Crystal, Case, Theory, Remark, Result
"Ru (0001), bare", "reaction HfCp2Me2 → C12H15Hf* + H* (by C-H scission; HfCp2Me2 = bis(cyclopentadienyl)dimethylhafnium) at a full inhibitor layer of pyridine (bound by pyridine → pyridine*; 2.5 per nm²), 1.57 nm² periodic slab model", r²SCAN+rVV10, "not checked against measurements; the inhibitors move aside, over an unknown barrier", "apparent barrier (transition state vs. separated reactants) 0.90 eV; activation energy Ea referenced to the adsorbed state 1.72 eV; shift of the transition-state energy by the inhibitor, inhibited less uninhibited surface, each at its best site 2.29 eV; ΔE, separated reactants → adsorbed products -0.45 eV"
"W (110), bare", "reaction HfCp(NMe2)3 → Hf(C5H5)(NMe2)2* + NMe2* (HfCp(NMe2)3 = (cyclopentadienyl)tris(dimethylamido)hafnium), 1.13 nm² periodic slab model", RPBE//r²SCAN+rVV10, r2SCAN+rVV10 missed its lab check on barriers; crowded by its periodic images, apparent barrier (transition state vs. separated reactants) 1.01 eV
"amorphous Si36N22C28H54 (SiCN:H, [H] = 39 at.%)", "reaction Si-C + H2 → Si-H + H-C of one molecule with one Si-C bond, mean from a sample of 3 typical bonds", rev-vdW-DF2 on r²SCAN+rVV10 geometries, "barely checked against measurements; the glass is a bond-switching model; probably about 0.2 eV too low, to judge by coupled cluster on molecules", transition-state energy relative to the gas-phase molecule and pristine glass 3.23 eV; E_act with respect to the molecule's most favorable state next to the bond 3.27 eV
amorphous HfO2 surface with an OH density of 6.7 nm⁻², "reaction O-H* + HfCp2Me2 → O-Hf(C5H5)Me2* + CpH (HfCp2Me2 = bis(cyclopentadienyl)dimethylhafnium) at a full inhibitor layer of (dimethylamino)trimethylsilane (bound by SiMe3(NMe2) + H* → SiC3H9* + C2H7N; 2.5 per nm²), 1.19 nm² periodic slab model", HSE06-D3(BJ)//r²SCAN+rVV10, "not checked against measurements; from a constrained structure, not a true saddle; one patch of a glass that a learned potential made", "apparent barrier (transition state vs. separated reactants) 1.60 eV; activation energy Ea referenced to the adsorbed state 2.47 eV; shift of the transition-state energy by the inhibitor, inhibited less uninhibited surface, each at its best site 1.74 eV"